Computed values

* monolayer Ga2S3 in the α-In2Se3 structure, ε = -1% biaxial, coherent polarization switching path with the lattice fixed, start with the fourfold metal at the bottom and sixfold on top, s the all-atom path length: r2SCAN+rVV10 (remark: not checked against measurements) energy relative to the start at s = 0.3 Å 8.4 meV per 5-atom cell, energy relative to the start at s = 0.58 Å 27.9 meV per 5-atom cell, energy relative to the start at s = 0.86 Å 56.4 meV per 5-atom cell, energy relative to the start at s = 1.14 Å 83.8 meV per 5-atom cell, energy relative to the start at s = 1.42 Å 102.2 meV per 5-atom cell, energy relative to the start at s = 1.69 Å 109.4 meV per 5-atom cell